Calculated properties

Task: estimate the HSE06 ΔSCF on r2SCAN geometries result for an In atom (neighbours O at 2.07, 2.07, 2.13, 2.36 and 2.38 Å; nearest metal Ga at 2.96 Å) in amorphous InGaZnO4 (cooled at 270 K/ps) (defect-free, quenched sample 7) (remark: not checked against measurements; a learned potential made the glass).
Answer: indium 3d core-level binding energy minus its mean value in the film without defects 0.32 eV